DFT results

At the DFT-PBE level, Li3CaMnN3 (R-3) shows an electron effective mass m* of 1.60 mₑ. According to DFT-PBEsol, ordered Sn0.5Si0.5C (P-4m2) (on the lattice of GeSiC2) has an electron effective mass m* of 0.28 mₑ. At the DFT-PBE level, ordered SnS0.25Se0.75 (Pm) (+2% uniaxial strain along [001], other dimensions held) (remark: doubtful) shows an electron effective mass m* of 0.16 mₑ. According to DFT-PBEsol, seifertite (SiO2) (Pbcn) has an electron effective mass m* of 0.41 mₑ. When SiO2 (amorphous) is measured, the electron mass is 0.5 m_e (film, tunnelling effective mass, thermally grown thin oxide, Fowler-Nordheim tunnelling).